DFT results

According to HISS, the (1 0 0) Cd$_2$Zn$_3$S$_5$ surface [C2] (slab thickness = 8.8 Å) has a VBM depth below vacuum of 6.59 eV.